Simulation summary

Formula  Symmetry  Case  Theory  Remark  Theoretical energy gap [eV]  expt.
(001) Ca3CrN3 surface  Cmcm  5.0 Å slab  LDA  doubtful: the gap is so narrow that the bands may be crossed or inverted  0.03  -
(100) ZrTiN surface  Pmmn  9.5 Å slab  optB86b-vdW  -  0.00  -
BaMg  Pmma  -  HSE  -  0.00  -
(100) Ti2IrSi2 surface  P4/mbm  6.1 Å slab  GGA-PBEsol  -  0.00  -
Hf6CoIn2  P-62m  -  MS2  -  0.00  -
(001) Sr2ZnO3 surface  C2/c  11.8 Å slab  HSE  -  3.52  -
(10-10) Ba2SrS3 surface  P-3m1  3.8 Å slab  r²SCAN  -  1.89  -
Ru3IrS8  R-3  -  GGA-PBEsol  -  0.00  -
V4Cr3  Cm  (010) surface, 5.8 Å film  r²SCAN+rVV10  -  0.00  -
(100) Cs3TaO4 surface  I-42m  6.1 Å slab  HSE  -  3.96  -
ScCu5  F-43m  -  MS2  -  0.00  -
(10-10) CoIn6Bi2 surface  P-62m  13.8 Å slab  LDA  -  0.00  -
NbInS2  P-6m2  -  r²SCAN  -  0.00  -
ordered Sr1.5Ca0.5Zn  P4mm  -  HSE  -  0.00  -
Ag5Al  P-62m  -  WC  -  0.00  -
ordered Hf0.5Zr0.25Ti0.25PtS4  C2/m  -  HSE06+D3  -  1.39  -
(101) BaLa2Zn3 surface  P4/mmm  14.3 Å slab  HISS  -  0.00  -
(010) TaRh2 surface  Cmmm  6.0 Å slab  optB88-vdW  -  0.00  -
Mg6La2Ge3  P-62m  -  LDA+SOC  -  0.00  -
(11-20) HgGaSbTe surface  R3m  6.6 Å slab  N12-SX  -  0.86  -
In4GaP4Sb  Imm2  (010) surface, 8.4 Å film  HISS+SOC  -  1.30  -
(11-20) Pt2NiGe4 surface  R-3m  9.8 Å slab  HSE  -  0.00  -
Y4ZnGa3  Imm2  (010) surface, 10.7 Å film  LDA  -  0.00  -
Cu4ZnHgSn2Se4Te4  Amm2  -  GGA-PBEsol  -  0.00  -
(100) Hf2Al surface  I4/mcm  16.9 Å slab  r²SCAN+rVV10+SOC  -  0.00  -
Na2Pb2S3  C2/m  -  HSE12s  -  1.88  -
SrAuP  Immm  (100) surface, 4.3 Å film  HSE  -  1.01  -
PdCuZnAl  P4mm  (110) surface, 10.7 Å film  HSE  -  0.00  -
CaMg5Ag2  Immm  (100) surface, 9.0 Å film  HSE  -  0.00  -
(10-10) HfZr2 surface  P6/mmm  8.6 Å slab  HSE  -  0.00  bulk HfZr2 (phase not stated): band gap 0 eV (a metal, no gap)
MgTiO3  P-1  (100) surface, 20.1 Å film  HSE  -  5.26  bulk MgTiO3 (geikielite, R-3): band gap 3.7 eV
(11-20) wurtzite MgS surface  -  6.0 Å slab  HSEsol  -  4.23  -